Calculated properties

We ran HSEsol+SOC on the (001) surface of Pt3W [#59] (9.7 Å thick film) and found that its theoretical VBM–CBM gap is 0.00 eV. When GeSiCSn [Pmc21] is calculated with PBEsol, the DOS near EF (about ±0.4 eV) is 0.089 states/eV per atom. When Ti2ZnAl2Ga [P2/m] is calculated with r2SCAN, the volume is 15.4 Å^3/atom. We ran r2SCAN on a H-on-O substitution (4-fold site) in Sr2PbO4-type SnCd2O4 (site fraction 1/16) and found that its theoretical largest energy gap near the Fermi level is 1.725 eV and its theoretical HOMO-LUMO energy gap ΔEHL is 0.000 eV. We ran r2SCAN on the neutral N vacancy in NbTa5N3 [#146] (36 atoms per supercell, pure elements as reference) and found that its E_f is 2.45 eV. When Zr3Ti2Ag [P4/mmm] is calculated with HISS, the theoretical VBM–CBM gap is 0.00 eV. When RhFrF6 [#148] is calculated with HISS, the theoretical HOMO-LUMO energy gap ΔEHL is 2.945 eV and the max. atomic spin moment ms is 1.298 μ_B. When a Ge-on-Fe substitution in awaruite (FeNi3) (site fraction 1/8) is calculated with PBEsol, the substitution energy E_sub is -0.76 eV. We ran PBEsol+SOC on UNCl [#129] and found that its net magnetic moment μ is 0.53 μB/atom. When ordered Ga0.875Al0.125Te0.375Se0.625 [#156] is calculated with HSE06+D3(BJ), the theoretical largest energy gap near the Fermi level is 1.110 eV and the theoretical HOMO-LUMO energy gap ΔEHL is 1.110 eV. When neutral interstitial Ge in Mg4BaGe2Si [#123] (32 atoms per supercell, pure elements as reference) is calculated with r2SCAN, the E_f is 1.43 eV. We ran r2SCAN on the (100) surface of SnAs [I4mm] (9.9 Å film) and found that its WF is 4.93 eV. When Pt3CoSe8 [#166] is calculated with PBEsol+DMFT, the largest long-lived d-shell local moment in the paramagnetic state is 0.099 μ_B, the largest equal-time local magnetic moment of any d shell is 1.321 μ_B and the mass enhancement m*/m is 1.061. When ordered Mg0.125Hg0.5Zn0.375S [#156] is calculated with r2SCAN, the a-axis length is 4.003 Å and the c is 26.57 Å. When a Cd-on-Ga substitution (site 3 of 4) in Ga2InP3 [#156] (site fraction 1/12) is calculated with PET-MAD-S 1.6 (machine-learned potential), the substitution energy E_sub is 1.01 eV. When an In-on-Zn substitution in Ir2ZnTe4 [#141] (site fraction 1/4) is calculated with PBEsol, the substitution energy E_sub is 0.53 eV. When a neutral In-on-Pd antisite defect in In2Pd [#140] (24-atom supercell, Pd-rich conditions) is calculated with PBEsol, the E_f is 2.40 eV. When the (001) surface of Pd2NiTe4 [C2/m] (11.6 Å film) is calculated with PBEsol, the specific surface energy is 0.85 J/m². When a Mo-on-Ga substitution in D03 GaFe3 [#225] (site fraction 1/8) is calculated with r2SCAN (remark: doubtful), the substitution energy E_sub is 0.66 eV. We ran r2SCAN on the (0001) surface of Fr3As [#194] (11.3 Å thick film) and found that its theoretical VBM–CBM gap is 0.00 eV. We ran r2SCAN on PdPt2 [#139] and found that its DOS near EF (about ±0.2 eV) is 1.816 states/eV per atom and its Fermi velocity averaged over the Fermi surface is 3.436 10⁵ m/s. When MnIr2Co [I-4m2] is calculated with PBEsol+DMFT, the theoretical VBM–CBM gap is 0.00 eV. We ran r2SCAN on the (100) surface of VTiS3 [#11] (11.4 Å thick film) (remark: doubtful) and found that its DOS near EF (about ±0.2 eV) is 0.338 states/eV per atom, its DOS spin polarization near EF is -0.74 % and its max. atomic spin moment ms is 1.623 μ_B. We ran r2SCAN on Mn3VTa2 [#194] (remark: doubtful) and found that its ΔHf is -0.12 eV/atom. We ran HSEsol on Ag5CuSn6 [#148] and found that its DOS near EF (about ±0.4 eV) is 0.315 states/eV per atom. When Pd8Pt2Rh [#12] is calculated with r2SCAN, the DOS near EF (about ±0.4 eV) is 1.617 states/eV per atom. When the (100) surface of Ir2Ti2Y [#139] (4.2 Å thick film) is calculated with r²SCAN+SOC, the WF is 3.83 eV. When PtS2Cl2 [#12] is calculated with LDA (remark: doubtful: it includes the strain energy of another functional's geometry), the ΔHf is -0.60 eV/atom. We ran TM on a P-on-S substitution (5-fold site) in Co8RhS8 [#139] (site fraction 1/16) (remark: doubtful: it includes the strain energy of another functional's geometry) and found that its substitution energy E_sub is 0.13 eV. We ran PBEsol on the neutral Sn vacancy (site 1 of 2) in SnCdSe2 [#2] (24 atoms per supercell, pure elements as reference) (remark: doubtful) and found that its E_f is 0.90 eV. When the (110) surface of Mg2MnGaN4 [Pmn21] (8.5 Å film) is calculated with HSE06, the ionization potential (IP) is 4.76 eV. When the (100) surface of BaNi2Ga2 [I4/mmm] (6.2 Å film) is calculated with r2SCAN, the WF is 3.24 eV.